{"formula": "Sc2TiVO6", "sg": "R3", "case": "neutral V vacancy, 40-atom cell", "xc": "r2SCAN", "remark": "not the ground state", "total spin magnetic moment of the cell [μB]": 7, "largest on-site spin moment [μB]": 1.743}
{"formula": "BaPtAuAs2", "sg": "Cmme", "case": "Rb substituting for Ba, 1 in 6", "xc": "r2SCAN+SOC", "remark": "doubtful: it includes the strain energy of another functional's geometry", "substitution energy [eV]": 2.30}
{"formula": "CuAg₅Au₆", "sg": "Immm, orthorhombic", "xc": "r2SCAN+rVV10", "DOS near E_F (about ±0.4 eV) [states/eV per atom]": 0.255}
{"formula": "CdZnO2", "sg": "Pna21", "case": "(010) surface, 10.3 Å film", "xc": "HSEsol", "electron affinity χ [eV]": 4.67}
{"formula": "ZrNi2Cu", "sg": "I4/mmm", "case": "(100) surface, 3.8 Å film", "xc": "HSE06", "DOS near E_F (about ±0.2 eV) [states/eV per atom]": 0.595}
{"formula": "CaZr4Zn5", "sg": "P4/mmm", "case": "(101) surface, 13.2 Å film", "xc": "r2SCAN+rVV10", "DOS near E_F (about ±0.2 eV) [states/eV per atom]": 0.728}
{"formula": "Hf2SeTe3", "sg": "P-3m1", "xc": "r2SCAN+D3(BJ)", "ΔH_f [eV per atom]": -1.12}
{"formula": "AlMn", "sg": "P4/mmm, tetragonal", "case": "Pt_Al, 1 in 16", "xc": "PBEsol", "substitution energy [eV]": -0.18}
{"formula": "TiCdBaSe₄", "sg": "P2₁/m, monoclinic", "xc": "HSE06", "calculated E_gap [eV]": 2.15}
{"formula": "Pd₁₂Sc₃Sb", "sg": "P4/mmm, tetragonal", "case": "Sc_Pd (q = 0) (site 4 of 5), 32-atom cell", "xc": "r2SCAN", "mean radial displacement of the defect's first coordination shell (positive outward) [Å]": 0.063, "largest displacement of a host atom [Å]": 0.277}
{"formula": "Sn₂Au₂Sr₃", "sg": "C2/m, monoclinic", "xc": "PBEsol", "DOS near E_F (about ±0.2 eV) [states/eV per atom]": 0.456, "G_VRH [GPa]": 20.65, "polycrystalline Young's modulus (Hill) [GPa]": 53.39, "Poisson's ratio (Hill)": 0.293, "polycrystalline longitudinal elastic wave velocity v_l [km s⁻¹]": 3.145, "polycrystalline transverse sound velocity [km s⁻¹]": 1.703}
{"formula": "TiPt2S2Se4", "sg": "P-3m1", "case": "neutral Ti-on-Pt antisite, 36-atom cell, from the pure elements", "xc": "LDA", "remark": "doubtful: it includes the strain energy of another functional's geometry", "defect formation energy [eV]": -1.45}
{"formula": "Sn₂Pb₄Se₅Te", "sg": "P3m1, trigonal", "case": "In_Pb (site 1 of 4), 1 in 12", "xc": "r2SCAN+rVV10", "remark": "doubtful: it includes the strain energy of another functional's geometry", "substitution energy [eV]": 0.45}
{"formula": "Zr7C2N5", "sg": "P-1", "case": "neutral Zr vacancy (next to 6 N), 28-atom cell, from the pure elements", "xc": "SCAN+rVV10", "remark": "doubtful: it includes the strain energy of another functional's geometry", "defect formation energy [eV]": 3.40}
{"formula": "cubic Laves phase Cr₂Nb", "case": "Sn_Nb, 1 in 8", "xc": "rev-vdW-DF2", "remark": "doubtful: it includes the strain energy of another functional's geometry", "substitution energy [eV]": 0.14}
{"formula": "SnHf₃Se₆Te₂", "sg": "Cm, monoclinic", "case": "two-dimensional (2D) nanosheet, 1 layer", "xc": "BEEF-vdW", "remark": "doubtful: it includes the strain energy of another functional's geometry", "ΔH_f [eV per atom]": -0.88}
{"formula": "GaZn₂Y₃", "sg": "P4/mmm, tetragonal", "case": "(110) surface, 5.0 Å film", "xc": "r2SCAN", "electron work function [eV]": 3.48}
{"formula": "chalcopyrite GaAgTe₂", "case": "Nb_Ag, 12.5% Nb", "xc": "HSE06", "calculated largest gap near E_F [eV]": 0.622, "calculated E_gap (HOMO-LUMO) [eV]": 0.085, "experiment": "undoped GaAgTe2 (chalcopyrite, I-42d): band gap 1.31 eV (300 K, direct)"}
{"formula": "Hf₄SSe₆Te", "sg": "Cm, monoclinic", "case": "two-dimensional (2D) nanosheet, 1 layer", "xc": "r2SCAN+D3(BJ)-ATM", "ionisation energy [eV]": 5.45}
{"formula": "ZnTi₆Te₂", "sg": "P6̄2m, hexagonal", "xc": "HSE06", "remark": "doubtful: it includes the strain energy of another functional's geometry", "ΔH_f [eV per atom]": -0.42}
{"formula": "RhNi3Si2", "sg": "Pmc21", "case": "(110) surface, 9.6 Å film", "xc": "PBEsol", "electron work function [eV]": 4.75}
{"formula": "SnV2S6", "sg": "C2/m", "xc": "rev-vdW-DF2", "mean atomic volume [Å3/atom]": 19.3}
{"formula": "PdCu2Sn4", "sg": "R-3m", "case": "(10-11) surface, 3.7 Å film", "xc": "rMS-RPBEl", "remark": "doubtful: it includes the strain energy of another functional's geometry", "surface formation energy [J/m²]": 0.60}
{"formula": "Co₅RuMoTa", "sg": "Amm2, orthorhombic", "xc": "HISS+SOC", "DOS near E_F (about ±0.4 eV) [states/eV per atom]": 0.338}
{"formula": "Ga₄Au₄PdNi₃Pt₄", "sg": "I4mm, tetragonal", "xc": "HSE12s", "DOS near E_F (about ±0.4 eV) [states/eV per atom]": 0.242, "ΔE_mix vs. P4mm PtPdAuGa and P4mm PtNiAuGa [meV/atom]": 11.85}
{"formula": "Al₂InAs₃", "sg": "Cc, monoclinic", "case": "(010) surface, 12.3 Å film", "xc": "HSE03", "calculated min. direct gap [eV]": 2.006}
{"formula": "zinc-blende MgSe", "sg": "F4̄3m, cubic", "xc": "LC-ωPBE", "calculated largest gap near E_F [eV]": 8.621, "calculated E_gap (HOMO-LUMO) [eV]": 8.621, "experiment": "band gap 4.05 eV (zinc blende, 300 K)"}
{"formula": "SnMnTl₂Cl₆", "sg": "R3̄, rhombohedral", "xc": "r2SCAN+rVV10", "remark": "not the ground state", "net spin moment [μB per atom]": 0.50}
{"formula": "AlY₆Te₂", "sg": "P6̄2m, hexagonal", "case": "(101̄0) surface, 14.2 Å film", "xc": "HSE06", "DOS near E_F (about ±0.2 eV) [states/eV per atom]": 0.739}
{"formula": "Ga4P3Sb", "sg": "Amm2", "case": "Bi substituting for Sb, 1 in 4", "xc": "HSE06", "remark": "doubtful: it includes the strain energy of another functional's geometry", "substitution energy [eV]": 0.74}
{"formula": "KNbO3", "sg": "P4mm", "case": "Ru substituting for Nb, 1 in 8", "xc": "WC", "total spin magnetic moment of the cell [μB]": 3, "largest on-site spin moment [μB]": 1.469}
{"formula": "MoP", "case": "(110) slab, about 8 Å thick, with N for the outermost P", "xc": "TM", "calculated E_gap [eV]": 0.00}